Simulation summary

formula; space group; case; method; VBM depth below vacuum [eV]
HfO2; P42/nmc; (100) surface, 9.0 Å film; PBE; 5.02
rhombohedral GaAlAsSb(11-20); No. 160; film thickness 4.2 Å; PBEsol; 5.19